Calculated properties

crystal & space group & case & theory & remark & magnetic moment per atom [Bohr magnetons per atom] \\
\hline
NpOSe & P4/nmm & +1.6% uniaxial strain along [100] & DFT-PBEsol & - & 1.00 \\
orthorhombic Cr$_{2}$VTiN$_{4}$ & Pmm2, #25 & at a pressure of 3 GPa & mBEEF & doubtful & 0.38 \\
monoclinic CuSn$_{2}$O$_{3}$ & P2$_{1}$/m, #11 & - & vdW-DF-C09 & - & 0.00 \\
MgNiSn2O6 & R3 & - & optB86b-vdW & - & 0.20 \\
tetragonal Ni$_{2}$MnAs & P4/mmm, #123 & - & vdW-DF & - & 0.00 \\
monoclinic Cu$_{2}$PdK$_{2}$Cl$_{8}$ & C2/m, #12 & - & DFT-HSE06 & - & 0.15 \\
Mn4AuAl5 & P4/mmm & - & DFT-r2SCAN & - & 1.09 \\
tetragonal InPt$_{6}$Mn & P4/mmm, #123 & +5.4% shear, axes [110] and [001] & DFT-PBEsol & - & 0.50 \\
NaCl-type neptunium antimonide & - & - & PBEsol+SOC & - & 1.74 \\
tetragonal SnUS & P4/nmm, #129 & - & HSEsol & - & 0.74 \\
monoclinic NiWO$_{4}$ (nickel tungstate) & P2/c, #13 & +4.5% [010] uniaxial strain & DFT-HSE06 & - & 0.33 \\
monoclinic Pt$_{3}$Co$_{7}$Fe$_{2}$ & Cm, #8 & ε$_{biax}$ = -3% in the (001) plane & vdW-DF2 & - & 1.47 \\